Computed values

| Formula | Case | Theory | Remark | Zr 3d5/2 XPS peak position on a binding-energy scale zeroed at the adsorbate-free surface's vacuum level and calibrated with one measured line [eV] |
|---|---|---|---|---|
| bare monoclinic ZrO2(-111) | surface Zr atom (bonded to 6 O, and to C of the adsorbate; 1.4 Å below the adsorbate-free surface's top heavy atom) beside intact adsorbed Ru(EtCp)2, coverage 0.75 per nm² | r2SCAN ΔSCF on r2SCAN+rVV10 geometries | its lab check passed, but had no case like this; its calibration, in a metal, may not carry over; less sure for a transition metal in a compound | 186.73 |